First-principles data

1. SrV4O9 in P4/n: HSE06 hybrid DFT calculated min. direct gap 3.97 eV, calculated band gap including spin-orbit coupling 3.96 eV
2. BaCaTe2 in R-3m: HSE06 hybrid DFT calculated min. direct gap 2.94 eV, calculated band gap including spin-orbit coupling 1.88 eV
3. FeAl3 in P4_2/mnm: HSE06 hybrid DFT calculated min. direct gap 1.34 eV
4. Zn4ZrTi5O16 in Cm: r²SCANh calculated min. direct gap 3.73 eV, calculated band gap including spin-orbit coupling 3.68 eV, density ρ 4.88 g/cm^3, energy relative to competing phases 75 meV per atom